Simulation summary

Compound & Space group & Case & Functional & Remark & Result \\
\hline
gaseous SeH(NEtMe) & - & name: (ethylmethylamido)hydridoselenium & binary-encounter-Bethe (BEB) theory on Hartree-Fock orbitals with an ωB97M-V threshold & this method missed its lab check & maximum total electron-impact ionization cross section 14.6 Å² \\
Si–Ge oxidation by HO2⁻(aq) in SiGe modeled as the SiH2(GeH3)-GeH3 cluster & - & 1 M etchant solution, multistep oxidation mechanism, no additional H₂O modeled explicitly & ωB97M-V/C-PCM//B3LYP-D4 & this method missed its lab check; the change with temperature is unreliable; another path, with a much lower barrier, may be taken instead; with so few waters the barrier may be far off; ωB97M-V's barriers for Ge and SiGe are far above those from measured etch rates & log10 of the Eyring rate constant per bond (s⁻¹) at 80 °C and 1 M etchant 7.7 \\
the aqueous cleavage of the Si-O bond of Si(CH3)(OH)2-OH (a cluster model of a low-k organosilicate) by water (helped by H3PO4) & - & 3 further explicit waters, etchant at 1 mol/L, an alternative to the lowest path found, direct path with no adduct & PBE0-D3(BJ)/SMD//B3LYP-D4 & this method missed its lab check & effective activation Gibbs energy at 25 °C (maximum rise above the lowest preceding minimum, reactants included) 84.3 kJ/mol \\
bare InP(110) & - & C atom (bonded to 3 H and Si; one of 2 alike) of intact adsorbed SiMe2(NMe2)2, coverage 0.68 per nm² & PBEsol ΔSCF on r²SCAN+rVV10 geometries & its lab check passed, but had no case like this & C 1s binding energy (referenced to the vacuum level of the adsorbate-free surface, calibrated to one measured line) 289.48 eV \\
4H-SiC & - & pair made of a Si antisite on the C site and vanadium incorporated on the Si sublattice, 4H polytype, charge -1, C3v symmetry, atom: the defect's Si, with 3 Si and 1 V as neighbours & r²SCAN & - & largest eigenvalue of the on-site force-constant matrix (all other atoms held fixed) 23.6 eV/Å²; intermediate principal value of the onsite force-constant tensor Φii (all other atoms clamped) 23.2 eV/Å²; minimum principal value of the onsite force-constant tensor Φii (all other atoms clamped) 23.0 eV/Å² \\
reaction Ni(acac)* → Ni(CH3C(O)CHC(CH2)O)* + H* on Si-terminated NiSi2(111) & - & acac: acetylacetonate & harmonic transition-state theory on rev-vdW-DF2 & this method missed its lab check on barriers; the barrier may be too low, as DFT didn't follow the whole path & log10(k1/s⁻¹), forward step, T = 200 °C 6.4; log10(k1/s⁻¹), forward step, T = 300 °C 7.5; log10(k1/s⁻¹), forward step, T = 400 °C 8.4; log10 of the reverse reaction rate per site in s⁻¹ at unit coverages and 300 °C 6.5 \\
0.25 ML O(fcc)/Ir(111)-(2×2) & - & O atom (bonded to Mo, and to Ir of the surface) of intact adsorbed MoOCl4, 0.98 nm⁻² coverage & r²SCAN+rVV10 & at best metastable, as a reacted form is lower & r(O-Mo) 1.75 Å; interatomic distance of the O-Ir bond (adsorbate to substrate) 2.13 Å; vertical offset Δz from the highest non-H atom of the pre-adsorption surface 0.9 Å \\
tetragonal ZrSiO4 & I41/amd, No. 141 & Si vacancy defect, total spin moment of 1 μB in the -1 charge state and 0 μB in the -2 charge state, with a metastable structure in the -1 charge state & HISS & one charge is never the lowest (negative U); this method missed its lab check & double acceptor level (-/2-) above Ev 3.58 eV; double acceptor level (-/2-) below Ec 3.83 eV \\
cubic In2O3 & - & pair made of Al incorporated on the In sublattice and Ga incorporated on the In sublattice, charge +1, spin 1/2, on the In site with 6 O at a mean 2.18 Å and the In site with 6 O at a mean 2.19 Å, about C1 symmetry, nucleus: Ga with 5 O at 1.91 to 2.06 Å, part of the defect, 2.71 Å from the atom with the most spin & DD-PBE0 on HSE06 geometries & the isotropic part lacks core polarization & A_iso(⁶⁹Ga) -44.8 MHz; Ga-69 dipolar hyperfine constant A_dip (A∥ = A_iso + 2A_dip) -1.15 MHz \\
reconstructed a-Si3N4 surface with NH2 and NH groups, further modified with 0.9 HCl per nm² & - & recoil ejection of Cl from the surface, Cl recoil perpendicular to and away from the surface, site 0.42 Å below the outermost atom, 1 Cl–Si surface bond, cell area 1.16 nm², 0 K & r²SCAN molecular dynamics & not checked against measurements; the fragment may still share charge with the slab where its flight was stopped; a learned potential made the glass; from the kinematics of one elastic head-on hit from behind, so not a sputtering threshold & incident He ion energy Ei at which T_max reaches the recoil threshold 16.1 eV; incident Ne ion energy Ei at which T_max reaches the recoil threshold 6.35 eV; incident Ar ion energy Ei at which T_max reaches the recoil threshold 5.89 eV; incident Kr ion energy Ei at which T_max reaches the recoil threshold 7.03 eV; incident Xe ion energy Ei at which T_max reaches the recoil threshold 8.77 eV; electron beam energy at the knock-on threshold 87.4 keV \\
cubic perovskite SrTiO3 & - & P incorporated on the O sublattice & HSE & this charge state isn't settled & nearest-neighbor P-O distance (charge state +7) 1.53 Å; P dopant offset from the lattice site at q = +7 1.06 Å \\
the aqueous cleavage of the Si-N bond of Si(OH)3-NH2 (a cluster model of silicon nitride) by HF & - & 6 further explicit waters, etchant at 1 mol/L, associative path & ωB97M-V/C-PCM//B3LYP-D4 & this method missed its lab check; the change with temperature is unreliable; ωB97M-V's Si-N barriers are far below those from measured etch rates & log10 of the Eyring rate constant per bond (s⁻¹) at 80 °C and 1 M etchant 7.8 \\
amorphous In-Ga-Zn-O (In:Ga:Zn = 2:1:1) & - & O atom (bonded to 2 In and 1 Zn; 3.45 Å from the defect) at an O vacancy holding one H (charge -1; as H on metal; the missing O was bonded to 1 In, 1 Ga and 1 Zn; nearest metals Ga at 1.5 Å, In at 1.9 Å, Zn at 2.4 Å, Ga at 3.4 Å and Ga at 3.6 Å) & r²SCAN & not checked against measurements; a learned potential made the glass; it may ionize in a larger cell; metals trap two of the electrons, and in HSE06 such forms are almost never as stable as charge +1; without the cell's charged background, about 0.2 eV higher per unit of positive charge; with the core hole its sign may differ & initial-state contribution to the O 1s binding energy shift from the average over O atoms in the defect-free film -0.48 eV; O 1s BE shift (initial state only, same atom, defective minus pristine) -0.36 eV \\
baddeleyite-type HfO2 & - & pair made of Nb incorporated on the Hf sublattice and an O vacancy defect, charge -1, spin 1, on the O site with 4 Hf at a mean 2.20 Å, about C1 symmetry, nucleus: O with 3 Hf at 2.04 to 2.13 Å, 3.52 Å from the atom with the most spin & DD-PBE0 on HSE06 geometries & - & isotropic ¹⁷O hyperfine constant A_iso -3.34 MHz; ¹⁷O anisotropic HFCC A_aniso (A∥ = A_iso + 2A_aniso) -1.46 MHz; spin density integrated over the atom's Voronoi cell 0.030 electrons \\
cubic OsAl & Pm-3m, No. 221 & vacancy-mediated migration of Ta, starting from an Ta_Os–V_Os pair, whose minimum-energy arrangement puts Ta on the Al sublattice & r²SCAN & this method missed its lab check; an upper bound & Ea for diffusion at constant cv 2.57 eV \\
HfZrO4 & Pc, No. 7 & pair made of Ga incorporated on the Hf sublattice and Y incorporated on the Hf sublattice, polar orthorhombic phase, Hf and Zr in alternate (001) planes, charge -1, spin 1/2, about C1 symmetry, nucleus: Y with 7 O at 2.15 to 2.52 Å, part of the defect, 2.52 Å from the atom with the most spin & DD-PBE0 on HSE06 geometries & a lower, rearranged state exists; the isotropic part lacks core polarization & A_iso(⁸⁹Y) -0.38 MHz; anisotropic ⁸⁹Y hyperfine parameter b (A∥ = a + 2b) -1.18 MHz \\
the gas-phase ligand exchange TaH3F2 + BH3 → TaH4F + BH2F & - & - & r²SCAN-D4//ωB97X-D3(BJ) & not checked against measurements & ΔrH(298 K) 90.4 kJ/mol \\
diamond(100)-(2×1) with each dimer atom capped by one H & - & etch step (*C)2(*CH)CH + HCl(g) → (*C)2(*CH)CCl + H2(g) (HCl replacing H), 1.01 nm² slab model & transition-state theory on RPBE//r²SCAN+rVV10 & r2SCAN+rVV10 missed its lab check on barriers & decadic logarithm of the barrier-crossing frequency per vacant site in s⁻¹ from the gas at 1 Torr and 25 °C -48.2; decadic logarithm of the barrier-crossing frequency per vacant site in s⁻¹ from the gas at 1 Torr and 250 °C -25.6; decadic logarithm of the barrier-crossing frequency per vacant site in s⁻¹ from the gas at 1 Torr and 600 °C -13.3 \\
2H-MoTe2 (space group P63/mmc) with V replacing 4.17% of the Mo atoms (5.4×10²⁰ cm⁻³) & - & layered crystal in bulk form, neutral dopant superlattice, r2SCAN+rVV10 cell parameters of the undoped host, SOC excluded & TASK on r²SCAN+rVV10 geometries & the same calculation in HSE06 missed its lab check & computed carrier-induced bandgap shift at matched hole density (undoped host, uniform neutralising background) 0.003 eV \\
amorphous In-Zn oxide (In:Zn = 2:1) & - & H atom (neighbours Zn at 1.64 Å (which has 3 O), Zn at 1.75 Å (3 O); nearest O at 2.64 and 2.84 Å) at two interstitial H from a split H2 (charge 0; as one H on metal and a hydroxyl; the metals nearest to either H are Zn at 1.6 Å, Zn at 1.7 Å, In at 2.6 Å, Zn at 2.6 Å and In at 2.6 Å) & LAK on r²SCAN geometries & such values missed their lab check, which had only other elements; a learned potential made the glass & quadrupolar coupling C_Q(²H) 0.060 MHz; quadrupole asymmetry parameter η 0.39 \\
m-ZrO2 & - & pair made of Ca incorporated on the Zr sublattice and Si incorporated on the Zr sublattice, charge state -2, C1 symmetry & r²SCAN & - & mean separation of the defect's silicon atom from 3 neighbouring oxygen atoms 1.649 Å; total spin magnetic moment 0 μB \\
amorphous In-Ga-Zn oxide (In:Ga:Zn = 1:4:1) & - & Ga atom (bonded to 4 O at 1.82 to 1.87 Å) (the higher in coupling of 2 such), defect-free, quenched sample 8 & LAK on r²SCAN geometries & such values missed their lab check; a learned potential made the glass & ⁷¹Ga QCC (C_Q) 13.5 MHz \\
hexagonal La2O3 & P-3m1, No. 164 & Sn incorporated on the La sublattice, total spin moment of 0 μB in the -1 charge state and 1 μB in the -2 charge state, with a metastable structure in the -1 charge state & r²SCAN & one charge is never the lowest (negative U); one charge would lose its carrier to a band; the host also self-traps holes; from an extrapolated curve; such barriers missed their lab check, and real ones can be far lower & Marcus barrier for hole capture in charge state -2 1.23 eV \\
amorphous indium-gallium oxide (1:5 In:Ga) & - & O atom (bonded to 3 Ga; 3.97 Å from the defect) at an O vacancy with two H 4.2 and 7.2 Å away (charge +2; as one H on metal and a hydroxyl; the missing O was bonded to 3 Ga; the metals nearest to the vacant site are Ga at 1.9 Å, Ga at 2.2 Å, Ga at 2.3 Å, Ga at 3.0 Å and Ga at 3.0 Å) & HSE06 on r²SCAN geometries & such values missed their lab check; a learned potential made the glass & C_Q (e²qQ/h) of ¹⁷O 3.34 MHz \\
tetragonal TiAl3 & I4/mmm, No. 139 & vacancy-mediated migration of Nb, Nb_Al + V_Al start, lowest-energy pair with Nb on the Ti site, rich limits from the elemental phases or spontaneous vacancy formation, competing phases ignored & optB86b-vdW on r²SCAN geometries & the same calculation in r2SCAN missed its lab check; diffusion in real samples may be far faster & activation energy of diffusion with equilibrium vacancies, Ti-rich 2.86 eV; activation energy of diffusion with equilibrium vacancies, Al-rich 3.40 eV \\
GaAs & - & pair made of a Ga antisite on the As site and Mg incorporated on the Ga sublattice, charge +3, atom: As with 4 Ga at 2.49 to 2.53 Å and 1 Mg at 2.74 Å, 2.7 Å from the defect & HSE06 ΔSCF on r²SCAN geometries & such values missed their lab check; one k-point can split like atoms by about 0.3 eV & As 3d BE shift vs. pristine crystal 0.81 eV \\
hydroxylated w-ZnO(0001) with a bridging OH coverage of 5.6 nm⁻² & - & surface O atom (bonded to H and Zn, and to In of the adsorbate; 0.6 Å above the adsorbate-free surface's top heavy atom) beside the adsorbed product of the step O-H* + InCp → O-In* + CpH, 0.92 nm⁻² coverage & r²SCAN ΔSCF on r²SCAN+rVV10 geometries & its lab check passed, but had no case like this; the slab has an unscreened polarization field; the product may have lower forms & O 1s core-level shift from the substrate line (final-state part only) 0.89 eV \\
the reaction cyclo[CH2CH2CH2CH2CH2CH]* → cyclo[CH2CH2CH2CH2CHCH]* + H* on Si-terminated Mo5Si3(110) & - & - & rev-vdW-DF2 & the barrier may be too low, as DFT didn't follow the whole path & length of the breaking C-H bond in the transition state 1.67 Å; magnitude of the imaginary frequency at the transition state in the rigid-slab approximation 559 cm⁻¹; net Bader charge of the adsorbate at the transition state -0.90 e; ZPE correction to the forward barrier -0.18 eV \\
hexagonal TaSi2 & P6222, No. 180 & vacancy-mediated migration of Cd, occupying the Si lattice site, associated with a missing Si atom & optB86b-vdW on r²SCAN geometries & not checked against measurements; activation energies built on it missed their lab check & in-plane migration barrier, (001) plane 0.93 eV; upper bound on the barrier to 3D long-range migration, Em 0.94 eV; energy of the highest solute–vacancy exchange transition state above the lowest-energy solute–vacancy pair 0.81 eV \\
diamond-cubic Ge & Fd-3m & Au on Ge's site, at the measured lattice, charge -2, spin 1/2, about Cs symmetry, nucleus: Ge with 4 Ge at 2.43 to 2.46 Å, 6.12 Å from the atom with the most spin & HSE & sensitive to the k-mesh; the isotropic part lacks core polarization & germanium-73 hyperfine tensor eigenvalue closest to zero -6.70 MHz; ⁷³Ge hyperfine principal value A2 (ordered by magnitude) -6.73 MHz; ⁷³Ge A-tensor eigenvalue of largest magnitude -9.50 MHz \\
GeO2 in the amorphous state & - & reaction Ge-O + HCl → Ge-Cl + H-O of one molecule with one Ge-O bond, at the top of the reaction barrier for one typical 1.74 Å bond, first shell of attacked Ge: 4 O, of departing O: 2 Ge, starting angle at O 127° & r²SCAN+rVV10 & a learned potential made the glass; other bonds change too; the attacked bond doesn't fully break; a higher saddle may lie on the way & Ge–O distance for the scissile bond (attacked to departing atom) 1.95 Å; r(Ge_attacked–Cl_molecule) 2.49 Å; distance between the attacking molecule's chlorine and the transferring hydrogen 2.55 Å; distance between the leaving O and the transferred H 0.99 Å \\
pristine (010) facet of Pnma NiSi (smallest lattice constant b) & - & surface Ni atom (bonded to 6 Si, and to Hf of the adsorbate; 1.3 Å below the adsorbate-free surface's top heavy atom; one of 2 alike) beside reacted HfI4 (split into HfI2 (on Ni and Si), I (on Ni) and I (on Si)), 0.89 nm⁻² coverage & r²SCAN ΔSCF on r²SCAN+rVV10 geometries & its lab check passed, but had no case like this; the thin slab distorts; the surface is metastable, as it has a lower form; its calibration, in a metal, may not carry over; other products may be lower & BE(Ni 2p3/2) relative to the Fermi edge with single-line experimental calibration 853.18 eV \\